Task: estimate the DFT-LDA result for α-In2Se3-like monolayer Ga2Se3 (in a form with both metals fourfold, on the polar form's lattice) (remark: not checked against measurements; the gap closes away from the polar form, so it's sensitive to the k-mesh).
Answer: energy difference ΔE with respect to the polar phase 92.08 meV per 5-atom cell